First-principles data

r2SCAN+rVV10 with HSE06 band edges run on tetragonal PdSe (110) covered by rhombohedral SrSn2As2 (0001) (remark: this method failed a lab check: a barrier's change between two metals on one substrate) finished: electron barrier = 0.10 eV, hole barrier = 0.79 eV
DFT-r2SCAN run on CuMg9O10 (space group C2/m) finished: Curie Weiss temperature = 7.0 K, slowest magnon speed = 0.15 km/s
DFT-r2SCAN run on SrAl2As2O7 (space group R32, No. 155) finished: rms displacement along one axis at 298 K (Sr) = 0.100 Å, rms displacement along one axis at 298 K (Al) = 0.087 Å, rms displacement along one axis at 298 K (As) = 0.090 Å, rms displacement along one axis at 298 K (O) = 0.111 Å
DFT-r2SCAN run on CaAu2P4 (space group Fddd) finished: quadrupole coupling size (Au) = 1009 MHz, highest NQR line (Au) = 508 MHz
DFT-HSE06 run on SrZn2As2 (space group P-3m1, No. 164), Zn_Sr defect finished: transition level above valence band (0/-1) = 0.96 eV, transition level below conduction band (0/-1) = 0.18 eV, transition level above valence band (-1/-2) = 1.04 eV, transition level below conduction band (-1/-2) = 0.11 eV
DFT-r2SCAN run on Sr8Fe2Ru2O13 (space group C2/m, No. 12) finished: Neel temperature = 120 K
DFT-HSE06 run on zinc-blende GaAs (space group F-43m), Zr on Ga's site finished: transition level above valence band (+1/0) = 1.05 eV, transition level below conduction band (+1/0) = 0.30 eV
DFT-r2SCAN run on HfPt9Zn2 (space group P4/mmm, No. 123) finished: field gradient Vzz (Hf) = -2.21 ×10²¹ V/m², quadrupole coupling size (Hf) = 180 MHz, highest NQR line (Hf) = 38.5 MHz
DFT-r2SCAN run on CaAuIn (space group P-6m2) finished: field gradient Vzz (Au) = 35.5 ×10²¹ V/m², field gradient's asymmetry (Au) = 0.00
r2SCAN+rVV10 run on InAl4Sb5 (space group Imm2, No. 44) finished: vibrational free energy (200 K) = 8 meV/atom
r2SCAN+SOC run on CoTi2Te4 (space group C2/m, No. 12) finished: magnetic anisotropy constant = 0.047 MJ/m³, magnetic anisotropy energy = 0.016 meV per magnetic atom
r2SCAN+SOC run on FeSi2 (space group Fm-3m) finished: orbital moments (spins along [1 1 −1], Fe) = 0.033 μB, orbital moments (spins along [1 −1 0], Fe) = 0.033 μB